{"formula": "bare Cu(100)", "case": "N atom (bonded to 2 H and C, and to Cu of the surface) of intact adsorbed aniline, coverage 0.99 per nm²", "xc": "r2SCAN on r2SCAN+rVV10 geometries", "ground-state Bader charge of N [e]": -1.25, "Bader charge on N in the core-hole state, including the charge of the hole [e]": -1.31, "extra electrons in the adsorbate's Bader volumes with the core hole relative to the ground state (overestimate of charge transfer)": 0.64}
{"formula": "amorphous HfO2 with 6.7 OH groups/nm²", "case": "N atom (in C7H11HfN; bonded to 2 C and Hf, and to Hf of the surface) of the adsorbed product of the step O-H* + O-Hf(C5H5)(NMe2)2* → (O)2Hf(C5H5)(NMe2)* + HNMe2 (earlier: HfCp(NMe2)3 binds at O-H and loses NMe2 as HNMe2), coverage 0.84 per nm²", "xc": "r2SCAN on r2SCAN+rVV10 geometries", "remark": "one small patch, and a learned potential made the glass; the product may have lower forms", "ground-state Bader charge of N [e]": -1.29, "Bader charge on N in the core-hole state, including the charge of the hole [e]": -1.21, "extra electrons in the adsorbate's Bader volumes with the core hole relative to the ground state (overestimate of charge transfer)": 0.23}